DFT results

Within RPBE on rescaled rev-vdW-DF2 geometries, atomic N on the ferromagnetic Ni(111) surface (N areal density 2.1 nm⁻², minimum-energy site) (remark: the same calculation in rev-vdW-DF2 missed its lab check on pure metals) is found to have an E_ads(N) vs. NH3(g) − 3/2 H2(g) (exothermic if < 0) of 0.95 eV. Within HSE06-D3(BJ)//r²SCAN+rVV10, the reaction P2(g) → P2* (adsorption of a growth species) on bare GaAs(111)B-(2×2) (A = 1.66 nm² per surface cell) (remark: not checked against measurements; a bond of the slab itself opens) is found to have an E_ads (negative for exothermic adsorption) of -1.34 eV. atomic H on the Si/Ti-terminated C54-TiSi2(131) surface (cell axes ordered a < b < c, 1.4 H/nm², global-minimum site) was studied in BEEF-vdW on rescaled rev-vdW-DF2 geometries (remark: the same calculation in rev-vdW-DF2 missed its lab check on pure metals), where its reaction energy for 1/2 H2(g) → H(ads) (negative means exothermic) equals -0.13 eV. one O2 molecule on free-standing graphene with a divacancy was studied in r²SCAN+rVV10 (remark: r2SCAN+rVV10 missed its lab check on the few such cases measured; the molecule can also react with the sheet), where its Ead at the equilibrium physisorption distance (negative means bound) equals -0.136 eV. Within rev-vdW-DF2//r²SCAN+rVV10, the reaction GaCH3(g) → GaCH3* (adsorption of a growth species) on clean InAs(001)(2×4)-β2 (A = 2.96 nm² per surface cell) (remark: not checked against measurements) is found to have an E_ads (negative for exothermic adsorption) of -1.56 eV. Within BEEF-vdW on rescaled rev-vdW-DF2 geometries, atomic S on the stepped Ir(211) surface (S areal density 1.4 nm⁻², minimum-energy site) (remark: the same calculation in rev-vdW-DF2 missed its lab check on pure metals) is found to have an adsorption energy of S relative to H2S(g) − H2(g) (negative = exothermic) of -2.29 eV. Within RPBE//r²SCAN+rVV10, the reaction AlCH3(g) → AlCH3* (adsorption of a growth species) on H-covered InN(0001) surface (H adatoms at 0.75 per surface atom, 1.30 nm² cell) (remark: not checked against measurements) is found to have an E_ads (negative for exothermic adsorption) of -2.37 eV. Within rev-vdW-DF2, the Cl adatom on the Si-terminated TaSi2(10-12) surface (Cl areal density 1.0 nm⁻², minimum-energy site) (remark: this method missed its lab check on pure metals; a host atom moved far off its site) is found to have an E_ads of Cl vs. HCl(g) − ½ H2(g), negative if exothermic of -1.37 eV.